HfNAt in Pmmn, orthorhombic
functional: r2SCAN+D3(BJ)
calculated minimum direct band gap: 1.475 eV

Al₂NP (11-20) surface in R3m, rhombohedral, 8.7 Å film
functional: LDA
electron affinity: 4.4 eV

Hg3TeSe2 in Cmc21
functional: WC
remark: doubtful: it includes the strain energy of another functional's geometry
E_f: -0.2 eV atom⁻¹

Au₃Al₃Se₅S in Cm, monoclinic
functional: r2SCAN
bulk modulus: 72 GPa

ZrPt6Zn5 in C2/m, neutral Zr-on-Pt antisite (next to 4 Pt, 7 Zn and 1 Zr), 36-atom cell
functional: r2SCAN
average outward displacement of the defect's nearest neighbors: 0.058 angstrom
maximum atomic displacement in the host lattice: 0.190 angstrom

Hf₂FeCu in Fm-3m, cubic, neutral Cu-on-Hf antisite, 32-atom cell
functional: r2SCAN
N(E) within ~0.4 eV of EF: 0.697 states/eV per atom
electron spin polarization in an energy window around EF: -10.91 %
total magnetization of the cell: 3.852 μ_B
maximum local spin moment: 1.665 μ_B

Y₄NiRu₃Ga in Cm, monoclinic
functional: r2SCAN
N(E) within ~0.4 eV of EF: 0.731 states/eV per atom
mixing energy relative to Y₄Ni₄Ga and Y₄Ru₄Ga in the C2/m structure: -8.919 meV/atom

MoIr₂ (001) surface in Cmcm, orthorhombic, 10.9 Å film
functional: PBEsol
surface energy σ: 3.0 J/m^2

Ti₂SnN in P6₃/mmc, hexagonal
functional: r2SCAN
E_f: -1.2 eV atom⁻¹

Ta2WGe3Si3 in C2
functional: PBEsol
N(E) within ~0.4 eV of EF: 0.306 states/eV per atom

MgSc₂Pd₄Sn (11-20) surface in R-3m, rhombohedral, 6.8 Å film
functional: HISS
calculated VBM–CBM gap: 0.0 eV

Zn6SeTe5 in Cm, neutral Te vacancy (site 5 of 5), 36-atom cell, from the pure elements
functional: TM
remark: doubtful: it includes the strain energy of another functional's geometry
energy of formation: 3.2 eV

MnGa₂O₄ (010) surface in C2/m, monoclinic, 7.5 Å film
functional: r2SCAN
remark: not the ground state
surface energy σ: 1.3 J/m^2

InGa₄Al (010) surface in C2/m, monoclinic, 9.6 Å film
functional: PBEsol
mean nearest-neighbour (NN) spacing: 2.763 angstrom
film thickness measured between the outermost atomic centers: 8.245 angstrom
shortest interatomic contact: 2.670 angstrom

NbNi9Si2 in P4/mmm
functional: MS-B86bl
N(E) within ~0.4 eV of EF: 0.529 states/eV per atom

ordered GaP₀.₅Sb₀.₅ in P1, triclinic, neutral Ga self-interstitial, 24-atom cell, from the pure elements
functional: LDA
remark: doubtful: it includes the strain energy of another functional's geometry
energy of formation: 1.7 eV

Sc₃Cu (010) surface in Immm, orthorhombic, 4.8 Å film
functional: HSE06
calculated VBM–CBM gap: 0.0 eV

RuRh₂Al₃ in P4/mmm, tetragonal, Pb substituting for Al (8-fold site), 1 in 12
functional: PBEsol
N(E) within ~0.4 eV of EF: 0.297 states/eV per atom

Cs₂PdS₂ (110) surface in Cmc2₁, orthorhombic, 10.6 Å film
functional: PBEsol
electron affinity: 1.7 eV

Mn₂Fe₅Co (11-20) surface in P3m1, trigonal, 4.9 Å film
functional: HISS
remark: doubtful: the cells may differ in a second way, such as a distortion that only some of them made, so their differences needn't come from the stated change
net magnetization: 2.9 Bohr magnetons per atom

Ag₂Se (001) surface in Pnma, orthorhombic, 13.8 Å film
functional: PBEsol
surface energy σ: 0.4 J/m^2

Ni₂Cu₄Al₉ in P-3m1, trigonal, Fe substituting for Ni, 1 in 6
functional: r2SCAN
N(E) within ~0.4 eV of EF: 0.207 states/eV per atom

K2C4N4IBr in C2/m
functional: r2SCAN
volume: 24 Å³ per atom

Sc4CS3 in I4/mmm
functional: PBEsol
bulk modulus: 115 GPa

ZrPdAg in P6₃/mmc, hexagonal
functional: SCAN+rVV10
N(E) within ~0.2 eV of EF: 0.657 states/eV per atom

Ca₃Ag₂Zn (100) surface in Cmmm, orthorhombic, 5.1 Å film
functional: PBEsol
surface energy σ: 0.6 J/m^2

Hf₂TaSe₆, atomically thin sheet
functional: r2SCAN+SOC
remark: doubtful
N(E) within ~0.4 eV of EF: 0.375 states/eV per atom

Cu₃BiSe₄ in I-42m, tetragonal
functional: r2SCAN
N(E) within ~0.4 eV of EF: 0.566 states/eV per atom

Zr₃Ir₂NiZnAl₂ (010) surface in Amm2, orthorhombic, 18.3 Å film
functional: BEEF-vdW
N(E) within ~0.2 eV of EF: 0.696 states/eV per atom

Cs₂MnSe₂ in Ibam, orthorhombic, neutral Se self-interstitial, 30-atom cell
functional: PBEsol
remark: not the ground state
total magnetization of the cell: 30 μ_B
maximum local spin moment: 4.214 μ_B

Nb₂GaC (11-20) surface in R-3m, rhombohedral, 6.2 Å film
functional: r2SCAN
calculated VBM–CBM gap: 0.0 eV

Cu₂TlAlSe₄ in I-4, tetragonal, Zn substituting for Al, 1 in 4
functional: optB86b-vdW
remark: doubtful: it includes the strain energy of another functional's geometry
substitution energy: 0.9 eV